First-principles data

## Ca₂La₂Co (P4/mmm, no. 123)
DFT-r2SCAN results
Im ε_inter at ħω = 3 eV: 7.9
Im ε_inter at ħω = 5 eV: 2.5

## Sr₆PaO₈ (Fm3̄m, no. 225)
DFT-r2SCAN results
shortest Pa–O bond length: 2.26 Å
shortest Sr–O bond length: 2.57 Å